Calculated properties

Crystal & Space group & Theory & Enthalpy of formation [eV per atom] \\
\hline
ordered Hf$_{0.5}$Zr$_{1.5}$Zn & P4mm & HSE & -0.19 \\